Within DFT-r2SCAN, a Zn atom (bonded to 4 O; 3.53 Å from the defect) at an O vacancy holding one H (charge -1; as H on metal; the missing O was bonded to 4 Zn; nearest metals Zn at 1.9 Å, Zn at 2.0 Å, Zn at 2.1 Å, Zn at 2.2 Å and Zn at 3.4 Å) in amorphous gallium zinc oxide with an atomic Ga:Zn ratio of 1:5 (remark: not checked against measurements; a learned potential made the glass; it may ionize in a larger cell; metals trap two of the electrons, and in HSE06 such forms are almost never as stable as charge +1; without the cell's charged background, about 0.2 eV higher per unit of positive charge; with the core hole its sign may differ) is found to have an initial-state Zn 1s core-level binding energy shift relative to the Zn average in the defect-free film of -0.25 eV and an initial-state Zn 1s core-level binding energy shift relative to the same atom in the defect-free structure of -0.04 eV.
Within optB88-vdW//rev-vdW-DF2, the reaction SiI3CH3* → CH3* + SiI3* on Si-terminated ZrSi2(021) (axes c < a < b) (remark: not checked against measurements) is found to have a ΔrE for separately adsorbed species of -1.09 eV.
The Ti interstitial (Ti_i) in 4H-CSi in P6_3mc (4H, q = +2, S = 2/2, phonon–free-carrier scattering neglected, nd = 1×10²⁰ cm⁻³, isotropic average) was studied in r2SCAN + T-matrix and Boltzmann transport (remark: this method missed its lab check on dopants that give free carriers; the defect's scattering is probably a little low; leaves out scattering by the defect's spin or reorientation), where its lattice thermal conductivity (LTC) at T = 200 K equals 377 W m-1 K-1, its lattice thermal conductivity (LTC) at T = 400 K equals 153 W m-1 K-1 and its lattice thermal conductivity (LTC) at T = 600 K equals 102 W m-1 K-1.
A N interstitial complexed with a substitutional In impurity at the Ga site (N_i–In_Ga) in wurtzite GaN in P6_3mc (M_tot = 1 μ_B at q = 0, M_tot = 0 μ_B at q = -1) was studied in DFT-r2SCAN (remark: the pair isn't bound at some charges; such barriers missed their lab check, and real ones can be far lower), where its classical e⁻ capture barrier (CCD curve crossing, q_initial = 0) equals 0.09 eV, its Marcus barrier height for electron trapping at the defect with charge 0 equals 0.08 eV, its classical hole trapping barrier from configuration-coordinate potential energy curves, defect charge -1 before capture equals 0.85 eV and its Marcus barrier for hole capture in charge state -1 equals 0.51 eV.